First-principles data

Formula & Case & Method & Remark & Result \\
\hline
ion-pair production in the gas phase (e + SnF(NH$_{2}$) → Sn(NH$_{2}$)⁺ + F⁻ + e) & - & r2SCAN-D4//ωB97X-D3(BJ) & not checked against measurements & E$_{th}$ (thermochemical, 0 K) 8.67 eV \\
perovskite SrTiO$_{3}$ with 1 substitutional Sr_Ti and 1 V_O in 8 formula units & minimum-energy configuration among those sampled, fully optimized, P1 symmetry, a ≤ b ≤ c in pseudocubic notation & PBEsol & the same calculation in PBEsol on the r2SCAN+rVV10 structure missed its lab check & high-frequency dielectric constant along a 5.31; bb component of the electronic dielectric tensor 5.29; ε$_{∞}$ (E ∥ c) 5.24 \\
neutral loss of H from rearranged gaseous IrH$_{2}$F$_{2}$⁺ yielding the fragment ion IrHF$_{2}$⁺ & - & ωB97M-V//ωB97X-D3(BJ) & not checked against measurements & D(0 K) 3.54 eV \\
fluorinated In$_{2}$O$_{3}$(111) surface of the bixbyite phase at a F coverage of 3.4 nm⁻² & reaction InCl2* + F* → In vacancy + InFCl2(g) at a top In atom (originally bonded to 3 O and 3 F), A = 1.78 nm² per surface cell & RPBE//r2SCAN+rVV10 & not checked against measurements; a state may be metastable & ΔE$_{des}$ of the etch product 3.02 eV \\